Computed values

compound; space group; system; method; index of refraction at λ = 589 nm (if hν is below the direct bandgap); optical birefringence at λ = 589 nm (provided ħω is below the direct bandgap)
Ge7SiAs8Se8; #43; gap: HSE06, wavelength: 589, thickness: 500; r2SCAN+rVV10 with independent particles and HSE06's gap, at 589 nm; 3.36; 0.135